{"formula": "ordered Sn0.5Si1.5GeC", "sg": "Fmm2, #42", "case": "(110) surface plane, 9.8 Å film", "xc": "LDA", "VBM depth below vacuum [eV]": 4.8}